Simulation summary

Task: estimate the r2SCAN+rVV10 result for the ligand transfer F* + Si(CH3)3(NMe2) → NMe2* + SiF(CH3)3, which hands NMe2 to a top Hf atom (originally bonded to 6 F) on HfF4(100) (1.52 nm² cell).
Answer: Bader atomic charge of the reacting hafnium atom in the transition-state structure 2.86 e, Bader atomic charge of the reacting fluorine atom in the transition-state structure -0.83 e, Bader atomic charge of the reacting silicon atom in the transition-state structure 2.93 e and Bader atomic charge of the reacting nitrogen atom in the transition-state structure -1.26 e